PBE0-D3(BJ) run on gas-phase reaction Ge(allyl)Cl3 → GeCl3 + allyl finished: shortest Ge-C distance to the leaving group in the reactant geometry = 1.944 Å, r_max(Ge–C), leaving ligand, reactant = 3.741 Å, total Wiberg-Mayer bond order to the leaving ligand = 0.88, reciprocal of the compliance constant of the bond that breaks = 242 N/m, Bader fragment charge of the leaving ligand before dissociation = -0.22 e, vertical electronic dissociation energy (unrelaxed fragments) = 315 kJ mol⁻¹